DFT results

With r2SCAN+rVV10, we obtain for the ligand transfer F* + Hacac → acac* + HF, which hands acac to a top Si atom (originally bonded to 3 O and 1 F) on alpha-cristobalite SiO2 (101) surface bearing 4.9 F per square nanometre (1.63 nm² surface cell) (remark: this method missed its lab check on barriers; the product has a lower form) an overall barrier (largest rise from any state to a later one, desorption included) of 1.44 eV.

Calculations on a surface O atom (bonded to 4 Mg, and to Mo of the adsorbate; 0.5 Å above the adsorbate-free surface's top heavy atom) beside intact adsorbed MoO2Cl2 on bare MgO(100) (coverage 0.71 per nm²) with PBEsol ΔSCF on r2SCAN+rVV10 geometries (remark: its lab check passed, but had no case like this; a bond of the surface opens) yield a core-level O 1s binding energy (from the vacuum level of the adsorbate-free surface, calibrated to one measured line) of 535.28 eV and a core-level O 1s binding-energy shift (relative to the substrate's own line) of 1.24 eV.

With r2SCAN, we obtain for a Ga atom (bonded to 4 O; 3.34 Å from the defect) at an O vacancy holding one H (charge +1; as H on metal; the missing O was bonded to 2 Ga and 1 Zn; nearest metals Ga at 1.7 Å, Zn at 1.8 Å, Ga at 2.8 Å, Zn at 3.4 Å and Ga at 3.7 Å) in low-density amorphous InGaZnO4 (5.24 g/cm³) (remark: not checked against measurements; a learned potential made the glass; the structure isn't a minimum in HSE06; includes a lasting rearrangement of the glass; without the cell's charged background, about 0.2 eV higher per unit of positive charge; with the core hole its sign may differ) an initial-state Ga 1s binding-energy shift (relative to its element's mean in the defect-free film) of 0.31 eV and an initial-state Ga 1s binding-energy shift (relative to the same atom without the defect) of 0.30 eV.

Calculations on the reaction Si3H8 → SiH(SiH3)2* + H* (opening one of the surface's Si-Si bonds) on Si(100)-(2×1), with one H on each dimer atom (1.18 nm² cell) with r2SCAN+rVV10 yield a length of the new Si-Si bond in the product of 2.34 Å and a length of the new H-Si bond in the product of 1.49 Å.

With transition-state theory on rev-vdW-DF2//r2SCAN+rVV10, we obtain for the reaction [C2H5O]* + Mo(cht)(CO)3 → [C2H5O]Mo(cht)(CO)2* + CO (Mo(cht)(CO)3 = tricarbonyl(cycloheptatriene)molybdenum) at a full inhibitor layer of ethanol (bound by EtOH → C2H5O* + ½ H2; 5.9 per nm²), less one molecule per cell, on bare Mo(110) (1.54 nm² cell, gas at 10 Pa) (remark: not checked against measurements; from a constrained structure, not a true saddle; the reference layer relaxed to a lower form; the top may be a constrained point on the way into the layer; with estimated vibrations) a log10 of the rate constant of the reaction from the adsorbed state in s⁻¹ (250 °C) of -3.8.

With r2SCAN, we obtain for a freestanding 0.45 nm (100) film of AlIr (Pm-3m, No. 221) (3-layer slab, Al-terminated on both sides) (remark: this method missed its lab check on elements' work functions) a work function of 4.41 eV.

With r2SCAN+rVV10, we obtain for wurtzite ZnS with 16.7% Ca on the cation sublattice (zero external stress, random alloy modelled by one Zn40Ca8S48 SQS, no domain walls) (remark: not checked against measurements) an elastic constant C11 of 96 GPa, an elastic constant C12 of 57 GPa, an elastic constant C13 of 48 GPa, an elastic constant C33 of 83 GPa and an elastic constant C44 of 21 GPa.

Calculations on a Zn atom (bonded to 4 O; 2.92 Å from the defect) at an O vacancy (charge +2; the missing O was bonded to 1 Ga and 2 Zn; nearest metals Ga at 2.3 Å, Zn at 2.9 Å, Ga at 2.9 Å, Zn at 2.9 Å and Ga at 3.3 Å) in amorphous oxide of Ga and Zn in the atomic ratio 5:1 with HSE06 on r2SCAN geometries (remark: such values missed their lab check; a learned potential made the glass; the sign means little, as η is near 1) yield a quadrupole coupling C_Q of ⁶⁷Zn of -24.0 MHz.

With HSE06, we obtain for nitrogen on the oxygen site neighboring nitrogen on the oxygen site (NO–NO) in alpha-aluminum(III) oxide (charge +2, spin 1, about C1 symmetry, nucleus: Al with 5 O at 1.83 to 1.98 Å and 1 N at 2.12 Å, 2.9 Å from the atom with the most spin) a quadrupole coupling eQVzz/h of ²⁷Al of 5.09 MHz, a field-gradient asymmetry η of 0.49, a net spin on the atom (in its Voronoi cell) of 0.034 electrons, a net s spin on the atom (in its PAW sphere) of 0.004 electrons, a net p spin on the atom (in its PAW sphere) of 0.010 electrons and a net d spin on the atom (in its PAW sphere) of 0.007 electrons.

Calculations on W-substitutional In in freestanding ML 2H-WS2 with r2SCAN+rVV10 (remark: such values missed their lab check) yield a transition level above valence band (-1/-2) of 2.12 eV, a transition level below conduction band (-1/-2) of -0.15 eV and a transition level relative to the vacuum level (-1/-2) of -3.83 eV.

With r2SCAN+rVV10, we obtain for a free-standing (001) film of 6 cation layers cut from non-polar orthorhombic (Pbcn) HfO2 (indexed on a 4.9 × 5.7 × 5.2 Å cell, bare) (remark: not checked against measurements; the k-mesh can miss a band edge) an ionisation energy (mean of both faces) of 6.85 eV, an electron affinity (mean of both faces) of 2.73 eV and a computed band gap (counting any surface states) of 4.12 eV.

With ωB97M-V//r2SCAN+rVV10 with a CCSD(T) cluster correction, we obtain for the etch step (*Ge)2(*GeH)Ge(OH) + HF(g) + H2O(g) → (*Ge)2(*GeH)GeF + H2O(g) + H2O(g) (HF replacing OH, with H2O as the proton's relay) on Ge(100)-(2×1) with mixed OH/H termination, one OH and one H on every dimer, all OH on a common side of the row (at a site where one Ge atom starts bonded to O at 1.80, Ge at 2.44, Ge at 2.45, Ge at 2.51 Å, 1.28 nm² cell) (remark: r2SCAN+rVV10 missed its lab check on barriers) an activation barrier (from the adsorbed state) of 0.75 eV, a transition-state energy (relative to the separated reactants) of -0.52 eV, a reverse barrier (from the adsorbed products) of 0.53 eV and an overall barrier (largest rise from any state to a later one, desorption included) of 1.08 eV.